Simulation summary

Q: What does PBEsol on r2SCAN geometries give for one impact of a neutral 25 eV Ar atom on α-cristobalite SiO2(101) with 4.9 single silanols per nm², after adding 2.5 HCl per nm² (incident along the normal, on a line that passes 1.64 Å from O 0.3 Å below the top and 1.97 Å from H at the top, slab at 0 K) (remark: not checked against measurements; a longer run might end differently; one trajectory, not a mean)?
A: The post-impact energy of the relaxed slab and all species leaving it, kinetic energy excluded, with respect to the original slab and the isolated projectile is 1.43 eV.